α-Al2O3 in R-3c, C on Al's site, in its lowest form at each charge | HSE06 (remark: not checked against measurements) | defect relaxation volume for q = 0 -0.1 Å3
anatase TiO2 in I41/amd, vacancy of Ti, in its lowest form at each charge | r²SCAN (remark: a doubtful state; not checked against measurements) | defect relaxation volume for q = 0 6.3 Å3